Calculated properties

1. bare TiN(100) surface, C atom (bonded to 2 H, O and C) of intact adsorbed BuOH, adsorbate coverage of 0.86 per nm²: r2SCAN ΔSCF on r2SCAN+rVV10 geometries (remark: not checked against measurements) initial-state part of the C 1s shift (relative to C bonded to 2 H, O and C in gaseous BuOH, after adding the adsorbate-free surface's work function) 0.81 eV